(001) Mn₂Co surface (space group I4₁/amd), 5.2 Å film / MACE-MPA-0 (machine-learned potential) (remark: not the ground state) / specific surface energy: 2.31 J/m²
(112̄0) ordered Ta₀.₅Nb₁.₅CN surface (space group P6̄m2), 4.5 Å film / HSE06 hybrid DFT (remark: doubtful: it includes the strain energy of another functional's geometry) / specific surface energy: 3.12 J/m²
(100) SrInN surface (space group P4/nmm), 7.7 Å film / DFT (PBEsol) / specific surface energy: 0.86 J/m²
(001) Cs₂HgBr surface (space group Cmcm), 7.7 Å film / r2SCAN meta-GGA / specific surface energy: 0.18 J/m²
(101) Nb₅S₄ surface (space group I4/m), 6.2 Å film / AM05 (remark: doubtful: it includes the strain energy of another functional's geometry) / specific surface energy: 1.63 J/m²
(112̄0) Ce₂In surface (space group P6₃/mmc), 5.4 Å film / r2SCAN meta-GGA (remark: doubtful: it includes the strain energy of another functional's geometry) / specific surface energy: 0.87 J/m²
(001) Mg₂LaPd surface (space group Cmcm), 12.4 Å film / DFT (PBEsol) / specific surface energy: 0.99 J/m²
(110) TiIrZnGa surface (space group F4̄3m), 10.8 Å film / MACE-MPA-0 (machine-learned potential) / specific surface energy: 1.34 J/m²
(112̄0) ordered Sr₀.₃₇₅Ca₀.₆₂₅ surface (space group R3̄m), 4.0 Å film / optB88-vdW (remark: doubtful: it includes the strain energy of another functional's geometry) / specific surface energy: 0.50 J/m²
(100) K₂CdCl₄ surface (space group C2/m), 5.7 Å film / optB88-vdW (remark: doubtful: it includes the strain energy of another functional's geometry) / specific surface energy: 0.34 J/m²
(100) Mo₂CoNi surface (space group I4/mmm), 5.5 Å film / DFT (PBEsol) / specific surface energy: 3.12 J/m²
(100) matlockite-type BaFI surface, 6.9 Å film / SevenNet-0 (machine-learned potential) / specific surface energy: 0.30 J/m²
(100) SrScHfPt₂ surface (space group I4̄m2), 9.1 Å film / HSE06 hybrid DFT (remark: doubtful: it includes the strain energy of another functional's geometry) / specific surface energy: 1.31 J/m²
(101̄0) Mg₂Ga surface (space group P6₃/mmc), 10.8 Å film / PBEsol+D3(BJ) (remark: doubtful: it includes the strain energy of another functional's geometry) / specific surface energy: 0.96 J/m²
Pb3O4 (space group Pbam), (100) surface, 17.0 Å film / SevenNet-l3i5 (machine-learned potential) / specific surface energy: 0.23 J/m²
(010) Sr₂LuBiO₆ surface (space group P2₁/c), 11.9 Å film / r2SCAN meta-GGA / specific surface energy: 1.29 J/m²
Cd3S2Se (space group Fdd2), (010) surface, 12.5 Å film / HSE06 hybrid DFT / specific surface energy: 0.35 J/m²
(101̄0) La₃RhAl₃Ge₂ surface (space group P6̄2m), 12.5 Å film / HSE06 hybrid DFT (remark: doubtful: it includes the strain energy of another functional's geometry) / specific surface energy: 1.02 J/m²
BeZn2Te3 (space group P3m1), (11-20) surface, 8.4 Å film / HSE06 hybrid DFT / specific surface energy: 0.27 J/m²
(100) LuBiO₃ surface (space group Pnma), 6.1 Å film / r2SCAN meta-GGA / specific surface energy: 0.92 J/m²
magnesium telluride (MgTe) (space group P4₂/mnm), (100) surface, 3.9 Å film / DFT (PBEsol) / specific surface energy: 0.27 J/m²
(100) Nb₄W₅ surface (space group I4/mmm), 4.8 Å film / DFT-LDA (remark: doubtful: it includes the strain energy of another functional's geometry) / specific surface energy: 4.13 J/m²
(110) RhCoZnAl surface (space group F4̄3m), 6.2 Å film / SevenNet-l3i5 (machine-learned potential) / specific surface energy: 1.68 J/m²
Ru2ZnAl3 (space group P4/mmm), (101) surface, 11.7 Å film / optB86b-vdW (remark: doubtful: it includes the strain energy of another functional's geometry) / specific surface energy: 2.48 J/m²